First-principles data

| formula | symmetry | system | functional | remark | result | lab value |
|---|---|---|---|---|---|---|
| HfTa2Pt2S10 | C2/m | biaxially strained by +3% in the (001) plane | BEEF-vdW | - | density of states within about 0.4 eV of the Fermi level 0.330 states/eV per atom | - |
| Mn3FePb2F12 | C2 | - | r2SCAN | - | volume 15.3 Å³ per atom | - |
| Ni3In | Pm-3m | - | HSE06 | - | density of states within about 0.2 eV of the Fermi level 0.323 states/eV per atom; spin polarisation near the Fermi level -3.33 %; largest spin moment on one atom 0.570 μB | - |
| ordered CsCaP0.5As0.5 | P4mm | at the lattice parameters of Cs2Sr2PAs | r2SCAN | - | elastic constant C33 20.96 GPa; elastic constant C44 5.08 GPa; Poisson's ratio (Hill average) 0.214; longitudinal speed of sound in a polycrystal 2.892 km/s; transverse speed of sound in a polycrystal 1.744 km/s; elastic Debye temperature 167.3 K | - |
| AgHg2GaTe4 | I-42m | - | SCAN | doubtful: it includes the strain energy of another functional's geometry | formation energy -0.22 eV per atom | - |
| PbRhF6 | R-3 | - | BEEF-vdW | doubtful: it includes the strain energy of another functional's geometry | formation energy -1.97 eV per atom | - |
| ZnPdAg3 | Cm | - | PBEsol | - | volume 15.6 Å³ per atom | - |
| La4In5S13 | Pbam | - | SevenNet-0 (machine-learned potential) | - | bulk modulus 59 GPa | - |
| Xe | Im-3m | - | rMS-RPBEl | - | computed smallest direct gap 7.402 eV | Xe (solid, Fm-3m): band gap = 9.3 eV (55 K) |
| FeCo3Ni4 | Immm | +1.6% biaxial strain in the (100) plane, other dimensions held | r2SCAN | - | magnetic moment 1.40 μB per atom | - |
| NaTaF3 | Imma | - | HSEsol | doubtful: the cells may be in different spin or electronic states, so their differences needn't come from the stated change | computed band gap 0.00 eV | - |
| Fe6CN2 | P-31m | - | PBEsol | doubtful | formation energy -0.14 eV per atom | - |